RbNaAgF6 in C2, No. 5; DFT-r2SCAN; magnetic moment on the silver atom 0.38 Bohr magnetons